DFT results

RPBE predicts that the Al atom at a Σ9 [1-10] asymmetric tilt boundary with (111)/(-1-15) boundary planes in fcc Cu (1 solute atom per 1.00 nm²) (remark: only its sign in r2SCAN was checked against measurements) has a Rice-Wang change in work of separation per solute atom, solute at its most stable site on either fracture surface (negative if embrittling) of 0.08 eV.
PBEsol gives Mn at the coincidence interface of Mo(110) with Ti-terminated TiN(111) (one solute atom per 0.98 nm², matched at 14:13 surface cells, rotated by 0.8°, TiN strained by 0.2% and -2.7%) (remark: the same calculation in r2SCAN missed its lab check; an idealized interface, with no sites tried inside the TiN) a ΔW_sep per solute atom (Rice-Wang), solute on the TiN fracture surface, negative for embrittlement of 0.72 eV.
r2SCAN predicts that Al on the Si site at the Σ11 (113)[1-10] symmetric tilt grain boundary in fluorite NiSi2 (1 solute atom per 0.72 nm²) (remark: not checked against measurements) has a Rice-Wang change in work of separation per solute atom, solute at its most stable site on either fracture surface (negative if embrittling) of 0.42 eV, a change in work of separation per unit area (solute at its most stable site on either fracture surface) of 0.09 J/m2 and an E(solute at its most stable site on either fracture surface) − E(solute substituted in bulk NiSi2) of 0.55 eV.
PBEsol gives sigma-9 (221)[1-10] symmetric tilt grain boundary in bcc Mo containing Sn (1 solute atom per 0.89 nm²) (remark: only its sign in r2SCAN was checked against measurements) a Rice-Wang change in work of separation per solute atom, solute at its most stable site on either fracture surface (negative if embrittling) of -1.71 eV.
RPBE predicts that Mg on the Co site at the Σ11 (113)[1-10] symmetric tilt grain boundary in fluorite CoSi2 (1 solute atom per 0.94 nm²) (remark: not checked against measurements; the fracture surfaces are metastable) has a Rice-Wang change in work of separation per solute atom, solute at its most stable site on either fracture surface (negative if embrittling) of -1.35 eV.
RPBE gives S at the coincidence interface of Cu(111) with O-terminated α-quartz SiO2(0001) (one solute atom per 0.66 nm², matched at 4:1 surface cells, rotated by 0°, SiO2 strained by 2.8% and 2.8%) (remark: the same calculation in r2SCAN missed its lab check; an idealized interface, with no sites tried inside the SiO2; the conductor would break within itself first; the bare oxygen-rich face may have a lower form) a change in Griffith work of interfacial separation per solute atom (Rice-Wang, negative if embrittling), solute on the copper fracture surface of -1.58 eV.
r2SCAN predicts that B-for-Si substitution at the Si-terminated CoSi2(111)/Ta-terminated TaN(0001) (WC-type) CSL interface (area per solute 0.86 nm², supercell with 7:12 surface cells, rotation angle 10.9°, in-plane strains in TaN of -2.2% and -2.2%) (remark: this method missed its lab check; an idealized interface, with no sites tried inside the TaN; the conductor would break within itself first) has a ΔW_sep per solute atom (Rice-Wang), solute on the CoSi2 fracture surface, negative for embrittlement of 1.03 eV and a change in ideal work of separation per unit area on solute segregation, solute remaining on the CoSi2 surface of 0.19 J/m2.
r2SCAN predicts that S substituting for Co at the coincidence interface of Si-terminated CoSi2(111) with N-terminated wurtzite AlN(000-1) (one solute atom per 1.10 nm², matched at 9:13 surface cells, rotated by 13.9°, AlN strained by 0.7% and 0.7%) (remark: this method missed its lab check; an idealized interface, with no sites tried inside the AlN; the conductor would break within itself first) has a ΔW_sep per solute atom (Rice-Wang), solute on the CoSi2 fracture surface, negative for embrittlement of -1.56 eV and a change in ideal work of separation per unit area on solute segregation, solute remaining on the CoSi2 surface of -0.23 J/m2.
RPBE predicts that In at the coincidence interface of Cu(111) with N-terminated WC-type TaN(0001) (one solute atom per 0.66 nm², matched at 4:3 surface cells, rotated by 30°, TaN strained by -0.6% and -0.6%) (remark: the same calculation in r2SCAN missed its lab check; an idealized interface, with no sites tried inside the TaN; the fracture surfaces are metastable) has a ΔW_sep per solute atom (Rice-Wang), solute on the TaN fracture surface, negative for embrittlement of -1.17 eV.
RPBE gives S-for-Sc substitution at the Σ3 (112)[1-10] STGB of L1_2 Al3Sc (1 solute atom per 1.64 nm²) (remark: not checked against measurements; the cut leaves faces that lie above the crystal's plain ones) a Rice-Wang change in work of separation per solute atom, solute at its most stable site on either fracture surface (negative if embrittling) of -1.65 eV.
r2SCAN predicts that B20 CoSi(001)/TiN(111) CSL heterointerface (Ti-terminated TiN) with interstitial C (area per solute 1.15 nm², supercell with 6:15 surface cells, rotation angle 0°, in-plane strains in TiN of 1.5% and -2.4%) (remark: this method missed its lab check; an idealized interface, with no sites tried inside the TiN; the host has moments that may be an artifact; the interface was relaxed in a higher electronic state; the conductor would break within itself first) has a ΔW_sep per solute atom (Rice-Wang), solute on the CoSi fracture surface, negative for embrittlement of 1.28 eV and a change in ideal work of separation per unit area on solute segregation, solute remaining on the CoSi surface of 0.18 J/m2.
PBEsol predicts that O at the fcc Ir Σ9 (221)[1-10] symmetric tilt GB (1 solute atom per 0.89 nm²) (remark: only its sign in r2SCAN was checked against measurements) has a Rice-Wang change in work of separation per solute atom, solute at its most stable site on either fracture surface (negative if embrittling) of -3.68 eV.